| Formula | System | Method | Remark | Result |
|---|---|---|---|---|
| aqueous cleavage of the Si-C bond of Si(OH)3-C≡CH (a cluster model of a low-k film, as made or after a plasma) by water | associative mechanism in pure water, 3 extra explicit H2O, alternative to the lowest-energy path found | LC-ωPBE-D3(BJ)/SMD//B3LYP-D4 | this method missed its lab check | Gibbs energy barrier at 25 °C (largest rise from the reactants or any minimum reached first) 113.8 kJ/mol |
| aqueous cleavage of the Ti-N bond of Ti(NH2)3-NHTi(NH2)3 (a cluster model of a nitrogen-rich nitride of Ti) by HCl | microsolvated by 3 additional H2O, c(preassociated etchant) = 1 mol/L, direct path without an adduct | ωB97M-V/C-PCM//B3LYP-D4 | this method missed its lab check; the metal has fewer neighbors than in many solids, so may react far more easily than its film; the metal may hold too few waters; ωB97M-V's barriers on metals are below measured ones; forms with a further bridge, which can be much lower, were left out | Gibbs energy barrier at 25 °C (largest rise from the reactants or any minimum reached first) 61.4 kJ/mol; log10 of the Eyring rate per bond in s⁻¹ (25 °C, 1 mol/L of preassociated etchant) 2.0 |
| the aqueous cleavage of the Si-Ge bond of SiH(GeH3)2-GeH3 (a cluster model of SiGe) by OH⁻ | 3 further explicit waters, etchant at 1 mol/L, associative path | r²SCAN-D4/SMD//B3LYP-D4 | this method missed its lab check; ωB97M-V's barriers for Ge and SiGe are far above those from measured etch rates | Gibbs energy barrier at 25 °C (largest rise from the reactants or any minimum reached first) 55.2 kJ/mol; log10 of the Eyring rate per bond in s⁻¹ (25 °C, 1 mol/L of etchant) 3.1 |
| Si-Si bond cleavage in Si(SiH3)2(OH)-SiH3 (a cluster model of silicon) by F⁻ in aqueous solution | associative pathway, 3 additional explicit waters, etchant concentration 1 mol/L | ωB97M-V/SMD//B3LYP-D4 | this method missed its lab check | Gibbs energy barrier at 25 °C (largest rise from the reactants or any minimum reached first) 67.9 kJ/mol; log10 of the Eyring rate per bond in s⁻¹ (25 °C, 1 mol/L of etchant) 0.9; log10 of the second-order Eyring rate constant per bond in L mol⁻¹ s⁻¹ (25 °C, dilute limit) 0.9 |
| the aqueous cleavage of the Si-C bond of Si(OH)3-CH2SiH3 (a cluster model of SiC or SiCO) by OH⁻ | 4 further explicit waters, etchant at 1 mol/L, associative path | ωB97M-V/SMD//B3LYP-D4 | this method missed its lab check; B3LYP-D4 and ωB97M-V disagree, so the saddle may be misplaced | Gibbs energy barrier at 25 °C (largest rise from the reactants or any minimum reached first) 104.5 kJ/mol; log10 of the Eyring rate per bond in s⁻¹ (25 °C, 1 mol/L of etchant) -5.5; log10 of the second-order Eyring rate constant per bond in L mol⁻¹ s⁻¹ (25 °C, dilute limit) -3.0 |
| Si-N bond breaking by acid hydrolysis (H3O⁺, aqueous) in the Si(NH2)3-NHSi(CH3)3 cluster model of SiCN | microsolvated by 3 extra waters, 1 mol/L etchant, associative route, not the most favorable path found | ωB97M-V/SMD//B3LYP-D4 | this method missed its lab check; the vibrations don't confirm a saddle; ωB97M-V's Si-N barriers are far below those from measured etch rates | Gibbs energy barrier at 25 °C (largest rise from the reactants or any minimum reached first) 32.4 kJ/mol |
| Si-O bond cleavage in Si(OH)3-OH by NH3 in aqueous solution | microsolvated by 3 extra waters, 1 mol/L etchant, associative route, not the most favorable path found | r²SCAN-D4/SMD//B3LYP-D4 | this method missed its lab check | Gibbs energy barrier at 25 °C (largest rise from the reactants or any minimum reached first) 99.4 kJ/mol |
| aqueous-phase Si–O bond scission by HF + H3O⁺ in the SiO2 model cluster Si(OSiH3)(OH)2-OSiH3 | microsolvated by 3 additional H2O, c(preassociated etchant) = 1 mol/L, associative path | DLPNO-CCSD(T)/CBS//B3LYP-D4 plus ωB97M-V/SMD solvation | this method missed its lab check | Gibbs energy barrier at 25 °C (largest rise from the reactants or any minimum reached first) 78.1 kJ/mol; log10 of the Eyring rate per bond in s⁻¹ (25 °C, 1 mol/L of preassociated etchant) -0.9 |
| aqueous Ga-O scission with HF as the etching species (Ga(OH)F(H2O)-OGa(OH)2(H2O) cluster for Ga2O3) | with 3 extra explicit water molecules and 1 M etchant, route where the new group first attaches to the metal | ωB97M-V/SMD//B3LYP-D4 | this method missed its lab check; the metal has fewer neighbors than in many solids, so may react far more easily than its film; the metal may hold too few waters; ωB97M-V's barriers on metals are below measured ones; forms with a further bridge, which can be much lower, were left out | Gibbs energy barrier at 25 °C (largest rise from the reactants or any minimum reached first) 41.3 kJ/mol; log10 of the Eyring rate per bond in s⁻¹ (25 °C, 1 mol/L of etchant) 5.5 |
| Si–Ge bond oxidation by peracetic acid in water (SiH(GeH3)(OH)–GeH3 cluster model of SiGe) | multistep oxidation in 1 M etchant with 3 extra explicit solvent waters | r²SCAN-D4/SMD//B3LYP-D4 | this method missed its lab check; ωB97M-V's barriers for Ge and SiGe are far above those from measured etch rates | Gibbs energy barrier at 25 °C (largest rise from the reactants or any minimum reached first) 58.1 kJ/mol; log10 of the Eyring rate per bond in s⁻¹ (25 °C, 1 mol/L of etchant) 2.6 |
| aqueous Si(OH)3-SiH3 + H2O reaction assisted by HF (Si–Si cleavage in a cluster model of silicon) | associative pathway, 3 additional explicit waters, etchant concentration 1 mol/L | DLPNO-CCSD(T)/CBS//B3LYP-D4 plus ωB97M-V/SMD solvation | this method missed its lab check | Gibbs energy barrier at 25 °C (largest rise from the reactants or any minimum reached first) 119.7 kJ/mol; log10 of the Eyring rate per bond in s⁻¹ (25 °C, 1 mol/L of etchant) -8.2 |
| aqueous Ge–Ge bond scission in the Ge model cluster Ge(GeH3)2(OH)–GeH3 by HF | with 3 extra explicit water molecules and 1 M etchant, via a direct route with no adduct, other than the lowest route identified | ωB97M-V/C-PCM//B3LYP-D4 | this method missed its lab check; rough, as a constrained structure stands in for a saddle; ωB97M-V's barriers for Ge and SiGe are far above those from measured etch rates | Gibbs energy barrier at 25 °C (largest rise from the reactants or any minimum reached first) 163.0 kJ/mol |
| the aqueous cleavage of the Si-O bond of Si(OH)3-OSiH3 (a cluster model of SiO2) by water | 3 further explicit waters, in pure water, associative path | LC-ωPBE-D3(BJ)/SMD//B3LYP-D4 | this method missed its lab check | Gibbs energy barrier at 25 °C (largest rise from the reactants or any minimum reached first) 84.4 kJ/mol; log10 of the Eyring rate per bond in s⁻¹ (25 °C, in pure water) -2.0 |
| Si–N bond-breaking reaction between NH3 and Si(NH2)2(OH)-NHSiH3 (silicon nitride in the cluster approximation) under aqueous conditions | associative pathway, 3 additional explicit waters, etchant concentration 1 mol/L | r²SCAN-D4/SMD//B3LYP-D4 | this method missed its lab check; ωB97M-V's Si-N barriers are far below those from measured etch rates | Gibbs energy barrier at 25 °C (largest rise from the reactants or any minimum reached first) 78.9 kJ/mol; log10 of the Eyring rate per bond in s⁻¹ (25 °C, 1 mol/L of etchant) -1.0 |
| aqueous cleavage of the Si-O bond of Si(OH)3-OSO2OH (a cluster model of SiO2 in sulfuric acid) by water | associative reaction in pure water with 3 more waters included explicitly | ωB97M-V/SMD//B3LYP-D4 | this method missed its lab check | Gibbs energy barrier at 25 °C (largest rise from the reactants or any minimum reached first) 37.5 kJ/mol; log10 of the Eyring rate per bond in s⁻¹ (25 °C, in pure water) 6.2 |
| aqueous cleavage of the Si-Si bond of SiH3-SiH3 (a cluster model of silicon) by water (helped by HF) | 1 M etchant, +3 explicit H2O, direct reaction, no adduct formed | DLPNO-CCSD(T)/CBS//B3LYP-D4 plus ωB97M-V/SMD solvation | this method missed its lab check | Gibbs energy barrier at 25 °C (largest rise from the reactants or any minimum reached first) 152.8 kJ/mol; log10 of the Eyring rate per bond in s⁻¹ (25 °C, 1 mol/L of etchant) -14.0 |
| oxidation of the Si–Si bond in the silicon cluster model Si(SiH3)2(OH)-SiH3 by HO2⁻ in aqueous solution | multistep oxidation in 1 M etchant with 3 extra explicit solvent waters | ωB97M-V/C-PCM//B3LYP-D4 | this method missed its lab check | Gibbs energy barrier at 25 °C (largest rise from the reactants or any minimum reached first) 30.5 kJ/mol; log10 of the Eyring rate per bond in s⁻¹ (25 °C, 1 mol/L of etchant) 7.4 |
| reaction of HCl(aq) with the low-k SiOCH model cluster Si(OSiH3)2(CH3)-OSiH3 that cleaves the Si–O bond | 1 M pre-complexed etchant, +3 explicit H2O, associative route, alternative to the lowest route found | r²SCAN-D4/SMD//B3LYP-D4 | this method missed its lab check | Gibbs energy barrier at 25 °C (largest rise from the reactants or any minimum reached first) 101.5 kJ/mol |
| aqueous cleavage of the Ta-N bond of TaO(OH)2-NHTaO(OH)2 (a cluster model of the oxidised surface of a nitride of Ta) by HO2⁻ (keeping its O-O bond) | with 3 extra explicit water molecules and 1 M etchant, route where the new group first attaches to the metal | PBE0-D3(BJ)/SMD//B3LYP-D4 | this method missed its lab check; a lower path may exist; the metal has fewer neighbors than in many solids, so may react far more easily than its film; the metal may hold too few waters; ωB97M-V's barriers on metals are below measured ones; forms with a further bridge, which can be much lower, were left out | Gibbs energy barrier at 25 °C (largest rise from the reactants or any minimum reached first, even off the path) 56.7 kJ/mol; log10 of the Eyring rate per bond in s⁻¹ (25 °C, 1 mol/L of etchant) 2.9 |
| aqueous cleavage of the Sn-O bond of Sn(CH3)(OH)2-OSn(OH)2CH3 (a cluster model of a tin-oxo resist) by acetic acid | with 3 extra explicit water molecules and 1 M etchant, route where the new group first attaches to the metal | ωB97M-V/SMD//B3LYP-D4 | this method missed its lab check; rough, as its top isn't a saddle; the metal has fewer neighbors than in many solids, so may react far more easily than its film; the metal may hold too few waters; ωB97M-V's barriers on metals are below measured ones; forms with a further bridge, which can be much lower, were left out | Gibbs energy barrier at 25 °C (largest rise from the reactants or any minimum reached first) 21.9 kJ/mol; log10 of the Eyring rate per bond in s⁻¹ (25 °C, 1 mol/L of etchant) 9.0 |
| aqueous cleavage of the Si-O bond of Si(CH3)3-OSi(OH)3 (a cluster model of a silylated oxide or low-k film) by H2SO4 | microsolvated by 3 additional H2O, c(preassociated etchant) = 1 mol/L, direct path without an adduct | PBE0-D3(BJ)/SMD//B3LYP-D4 | this method missed its lab check | Gibbs energy barrier at 25 °C (largest rise from the reactants or any minimum reached first) 105.6 kJ/mol; log10 of the Eyring rate per bond in s⁻¹ (25 °C, 1 mol/L of preassociated etchant) -5.7 |
| the aqueous cleavage of the Si-O bond of Si(OH)2-O in the ring Si(OH)2O(SiH2O)3 (a cluster model of SiO2) by water (helped by H3PO4) | 3 further explicit waters, etchant at 1 mol/L, associative path | r²SCAN-D4/SMD//B3LYP-D4 | this method missed its lab check | Gibbs energy barrier at 25 °C (largest rise from the reactants or any minimum reached first) 86.1 kJ/mol; log10 of the Eyring rate per bond in s⁻¹ (25 °C, 1 mol/L of etchant) -2.3 |
| wet-etch step in which aqueous HF breaks the Si-O bond of SiH2(OH)-OSiH3 (a cluster representing HSQ) | associative pathway, 3 additional explicit waters, etchant concentration 1 mol/L | ωB97M-V/C-PCM//B3LYP-D4 | this method missed its lab check | Gibbs energy barrier at 25 °C (largest rise from the reactants or any minimum reached first) 58.9 kJ/mol; log10 of the Eyring rate per bond in s⁻¹ (25 °C, 1 mol/L of etchant) 2.5 |
| breaking of the Ge-O bond in a cluster model of GeO2, GeCl3-OGeH3, by aqueous H2O2 along a pathway that preserves the latter's O-O bond | associative pathway, 3 additional explicit waters, etchant concentration 1 mol/L | PBE0-D3(BJ)/SMD//B3LYP-D4 | this method missed its lab check | Gibbs energy barrier at 25 °C (largest rise from the reactants or any minimum reached first) 59.3 kJ/mol; log10 of the Eyring rate per bond in s⁻¹ (25 °C, 1 mol/L of etchant) 2.4 |